DFT results

## amorphous form of InGaZnO4, O atom (bonded to 2 In and 2 Ga; 3.96 Å from the defect) at interstitial H (charge +1; as a hydroxyl; nearest metals Ga at 2.4 Å, In at 2.5 Å, In at 2.7 Å, In at 2.9 Å and In at 3.0 Å)
LAK on r2SCAN geometries results
remark: such values missed their lab check; a learned potential made the glass
C_Q (e²qQ/h) of ¹⁷O: 1.96 MHz